According to DFT (r2SCAN), Cs$_{2}$Pd(BrO$_{3}$)$_{6}$ (R$\bar{3}$) has a crystallographic density D$_{x}$ of 4.07 g/cm^3, a decomposition energy ΔE$_{d}$ (compound minus competing phases) of 264 meV atom⁻¹ and a cohesive energy of 2.54 eV/atom.

At the DFT (r2SCAN) level, Hf$_{3}$ZrN$_{4}$ (Cmmm) shows a crystallographic density D$_{x}$ of 12.10 g/cm^3, a decomposition energy ΔE$_{d}$ (compound minus competing phases) of 44 meV atom⁻¹, a cohesive energy of 7.39 eV/atom and a total density of states (TDOS) at E$_{F}$ of 0.31 per eV per atom.